DFT results

Crystal; Symmetry; System; Method; Remark; Result
Ba3STe2; I4/mmm, tetragonal; -; SCAN+rVV10; -; hole mass (harmonic mean over directions) 0.419 m_e
Sr2Al3Zn intermetallic; R-3m, rhombohedral; -; DFT-LDA; -; density of states within about 0.2 eV of the Fermi level 0.571 states/eV per atom
ordered Cd0.5Zn0.5Te; P3m1, trigonal; -; vdW-DF-C09; -; energy relative to the R3m structure 4.33 meV/atom
Cs3KLi2P2; Pm; -; BEEF-vdW; -; volume 35.2 Å³/atom
lanthanum lutetium aluminum oxide (La2LuAlO6); P2_1/c, monoclinic; -; HSE06+BSE; doubtful; "binding energy of the lowest direct exciton 0.607 eV; energy of the lowest bright exciton 5.515 eV; refractive index at 589 nm with excitons 2.128"
YAg2Al; P63/mmc; on the lattice of YPd2Al; HSEsol+SOC; -; density of states within about 0.2 eV of the Fermi level 0.476 states/eV per atom
HgGa2Se4; P-42m; -; PET-OMat-S (machine-learned potential); without LO-TO splitting; highest zone-center phonon frequency 249 cm-1
Bi2SSeTe; P21/m; -; PET-OMat-S+D3(BJ) (machine-learned potential); -; formation energy -0.36 eV/atom